Simulation summary

crystal	space group	expt.	theory	heat of formation [eV per atom]
TiSe	P-6m2	TiSe (phase not stated): formation enthalpy -1.15 eV/atom (298.15 K, provisional value, uncertainty 42 kJ/mol, phase homogeneity range uncertain, calorimetry)	HSE	-1.3
TaRhAuZn	I-4m2	-	RPA@r2SCAN	-0.2
Y2AsTe	R-3m	-	RPA@r2SCAN	-1.7
Mo2SnB	R3m	-	r²SCAN	-0.1